Computed values

According to DFT-PBEsol, BaNiSi (P4/nmm) has an elastic constant C33 of 23.60 GPa, an elastic constant C44 of 6.72 GPa, a Poisson's ratio (Hill average) of 0.244, a longitudinal speed of sound in a polycrystal of 2.935 km/s, a transverse speed of sound in a polycrystal of 1.708 km/s and an elastic Debye temperature of 191.1 K.
According to DFT-PBEsol, LiGaSe2 (I-42d) has an elastic constant C33 of 52.79 GPa, an elastic constant C44 of 25.45 GPa, a highest zone-centre vibration of the computed cell of 345.7 cm⁻¹, a median energy of the optical transitions of 5.280 eV, a Poisson's ratio (Hill average) of 0.317 and a longitudinal speed of sound in a polycrystal of 3.829 km/s.